DFT results

With r2SCAN, we obtain for Na₂ZnPd₂O₆ (sodium zinc palladium oxide) [C2/m] a VB1–VB2 splitting of 0.11 eV.

With r2SCAN, we obtain for Ba₂AgZn₄In₃ intermetallic [P-4m2] a principal EFG component Vzz at the Ba site of -2.97 ×10²¹ V/m², a ηQ(Ba) of 0.31, a magnitude of e²qQ/h at the Ba site of 17.0 MHz, a highest Ba NQR frequency of 8.61 MHz, a principal EFG component Vzz at the Ag site of 10.4 ×10²¹ V/m² and a ηQ(Ag) of 0.00.